Computed values

## half-Heusler MnPtSn in F-43m, no. 216
r²SCAN results
absolute reflectance anisotropy between polarizations at 633 nm: 0 points
imaginary part of the interband dielectric function averaged over 800–2500 nm: 17.9
volume-normalized absorption cross-section of a small spherical particle in water, averaged over λ = 700–1350 nm: 7.9 μm² per μm³
volume-normalized absorption cross-section of a small spherical particle in water, averaged over λ = 400–700 nm: 22.9 μm² per μm³

## YB$_{12}$ in Fm-3m, no. 225
r²SCAN results
absolute reflectance anisotropy between polarizations at 633 nm: 0 points